Computed values

ordered Na0.5Li0.5C (C2, #5), neutral H interstitial (H_i), 24 atoms per supercell, pure elements as reference by RPBE (remark: doubtful: it includes the strain energy of another functional's geometry) -> defect formation enthalpy ΔH_f 2.09 eV
half-Heusler LiMgBi, neutral Li-on-Mg antisite (Li_Mg), 24 atoms per supercell, pure elements as reference by AM05 -> defect formation enthalpy ΔH_f 0.17 eV
Li2TaNbO6 (R3), neutral Nb vacancy, 40-atom cell, from the pure elements by DFT (PBE) (remark: doubtful: it includes the strain energy of another functional's geometry) -> defect formation enthalpy ΔH_f 17.21 eV
HgZn4As3 (P4/mmm, #123), neutral Hg self-interstitial (Hg_i), 32 atoms per supercell, pure elements as reference by r2SCAN+rVV10 (remark: doubtful: it includes the strain energy of another functional's geometry) -> defect formation enthalpy ΔH_f 2.43 eV
LiZrNbCu (Pmm2), neutral Nb-on-Li antisite (next to 2 Cu, 2 Li, 6 Nb and 1 Zr), 32-atom cell, from the pure elements by SevenNet-0 (machine-learned potential) -> defect formation enthalpy ΔH_f -0.26 eV
Cu2InGaO4 (P-3m1, #164), neutral vacancy on the In sublattice (V_In), 32 atoms per supercell, pure elements as reference by DFT (PBE) -> defect formation enthalpy ΔH_f 5.22 eV
SrCaSi (Pnma, #62), neutral vacancy on the Si sublattice (V_Si), 24 atoms per supercell, pure elements as reference by MACE-MPA-0 (machine-learned potential) -> defect formation enthalpy ΔH_f 2.22 eV
ordered TiSi0.5Ge0.5 (C2/m, #12), neutral Si-on-Ti antisite (Si_Ti), 28 atoms per supercell, pure elements as reference by DFT (PBEsol) (remark: doubtful: the cell's symmetry or starting geometry may have kept it from a lower structure) -> defect formation enthalpy ΔH_f 1.21 eV
SnSSe (P3m1), neutral H interstitial, 36-atom cell, from the pure elements by PBE+D3(BJ) -> defect formation enthalpy ΔH_f 0.55 eV
ordered MgS0.8Te0.2 (R-3m, #166), neutral vacancy on the Mg sublattice (V_Mg) (site 3 of 3), 30 atoms per supercell, pure elements as reference by DFT (PBEsol) -> defect formation enthalpy ΔH_f 3.03 eV
ordered Sn0.25Ge0.75 (P3m1, #156), neutral Ge self-interstitial (Ge_i), supercell size: 36 atoms, chemical potential limit: Sn-rich by PET-OMat-S (machine-learned potential) (remark: doubtful: the cell, or its vacuum, may be too small for this result) -> defect formation enthalpy ΔH_f 1.23 eV
ordered ZnS0.5Se0.5 (R3m, #160), neutral S self-interstitial (S_i), 28 atoms per supercell, pure elements as reference by PBE+D3 (remark: doubtful: it includes the strain energy of another functional's geometry) -> defect formation enthalpy ΔH_f 1.97 eV
Ba2SrTi3O9 (Pm, #6), neutral Ti-on-Ba antisite (Ti_Ba) (site 2 of 2), 30 atoms per supercell, pure elements as reference by r2SCAN+D3(BJ)-ATM (remark: doubtful: it includes the strain energy of another functional's geometry) -> defect formation enthalpy ΔH_f 3.25 eV
LuScTa2O8 (C2), neutral O vacancy (site 2 of 4), 24-atom cell, from the pure elements by DFT (PBE) -> defect formation enthalpy ΔH_f 5.65 eV
ordered Sn0.125Si0.875 (P-43m, #215), neutral Si-on-Sn antisite (Si_Sn), supercell size: 64 atoms, chemical potential limit: Sn-rich by DFT (PBEsol) -> defect formation enthalpy ΔH_f -0.64 eV
β-diniobium nitride, neutral vacancy on the N sublattice (V_N) (site 2 of 2), supercell size: 27 atoms, chemical potential limit: Nb-rich by PET-OMAD-S (machine-learned potential) -> defect formation enthalpy ΔH_f 0.91 eV
CSi9 (I-4m2, #119), neutral vacancy on the Si sublattice (V_Si) (site 5 of 5), supercell size: 50 atoms, chemical potential limit: C-rich by PET-MAD-S 1.6 (machine-learned potential) -> defect formation enthalpy ΔH_f 2.73 eV
TiCu6Al (Pmm2, #25), neutral vacancy on the Cu sublattice (V_Cu) (site 1 of 4), 32 atoms per supercell, pure elements as reference by DFT (PBEsol) -> defect formation enthalpy ΔH_f 1.16 eV
Mg4SnSiO8 (F-43m), neutral H interstitial, 28-atom cell, from the pure elements by AM05 (remark: doubtful: it includes the strain energy of another functional's geometry) -> defect formation enthalpy ΔH_f 1.73 eV
HfSn2Se6 (C2/m, #12), neutral Cu interstitial (Cu_i), 27 atoms per supercell, pure elements as reference by MACE-MPA-0+D3(BJ) (machine-learned potential) -> defect formation enthalpy ΔH_f -0.08 eV
MoPBr, neutral P-on-Br antisite (P_Br) in a sheet, 36 atoms per supercell, pure elements as reference by DFT (LDA) (remark: doubtful: it includes the strain energy of another functional's geometry) -> defect formation enthalpy ΔH_f 0.26 eV
TaWMoS6 (Cm, #8), neutral vacancy on the S sublattice (V_S) (site 3 of 6), 27 atoms per supercell, pure elements as reference by optB88-vdW (remark: doubtful: it includes the strain energy of another functional's geometry) -> defect formation enthalpy ΔH_f 3.28 eV
HfZrGe2O8 (I-4), neutral Hf-on-Ge antisite (site 2 of 2), 24-atom cell, from the pure elements by PET-OMat-S (machine-learned potential) -> defect formation enthalpy ΔH_f -5.11 eV
Be2GeSiAs4 (I-4), neutral Si-on-Be antisite (site 2 of 2), 40-atom cell, from the pure elements by SCAN (remark: doubtful: it includes the strain energy of another functional's geometry) -> defect formation enthalpy ΔH_f 2.75 eV